r2SCAN+rVV10 run on TbBrCl2 (C2/m) finished: hole mass (at 4° from [101]) = 0.70 m_e, hole mass (along b) = 2.7 m_e, hole mass (along [10−1]) = 5.2 m_e